When HNEtMe adsorbed on bare Cu(111) (non-dissociative adsorption, θ = 1.14 nm⁻²) is calculated with r2SCAN+rVV10, the net Bader charge on the adsorbate is 0.06 e and the work function change on adsorption is -1.24 eV. We ran GGA-PBEsol on monoclinic (P21/c) Hf0.5Zr0.5O2 with uncompensated vacancies on 6.25% of the O sites (stress-free, one quasi-random Hf16Zr16O60 cell) (remark: not checked against measurements) and found that its shortest edge of the pseudocubic cell is 5.090 Å, its middle edge of the pseudocubic cell is 5.207 Å and its longest edge of the pseudocubic cell is 5.228 Å. We ran harmonic transition-state theory on RPBE//rev-vdW-DF2 on the reaction Rh(EtCp)(chd)* + O* → Rh(EtCp)* + cyclo[CH(O)CH2CH2CHCHCH]* on Rh(111) (chd: 1,3-cyclohexadiene) (remark: the path may rise further; only an estimate, as no saddle converged) and found that its log10 of the forward rate constant in s⁻¹ (200 °C, per site at unit coverages) is 0.8, its log10 of the forward rate constant in s⁻¹ (300 °C, per site at unit coverages) is 2.8, its log10 of the forward rate constant in s⁻¹ (400 °C, per site at unit coverages) is 4.3 and its log10 of the backward rate constant in s⁻¹ (300 °C, per site at unit coverages) is -7.2. We ran r2SCAN+rVV10 on the reaction MoO2Br2 → MoO2Br2* (in which the surface's Si-N bond parts) at a full inhibitor layer of acetylacetone (enol) (bound by Hacac + NH2* → C5H7O2* + NH3; 3.4 per nm²), less one molecule per cell, on a-Si$_{3}$N$_{4}$ surface bearing 4.3 NH$_{2}$ groups and 4.3 NH groups per nm² (lateral cell area: 1.16 nm²) (remark: not checked against measurements; an unconfirmed saddle; its edge-sharing tetrahedra may be unusually reactive; one patch of a glass that a learned potential made; the slab has a lower form) and found that its transition-state energy (relative to the separated reactants) is 1.03 eV, its activation barrier (from the adsorbed state) is 2.04 eV and its shift of the transition-state energy by the inhibitor (inhibited less uninhibited surface, each at its best site) is 1.30 eV.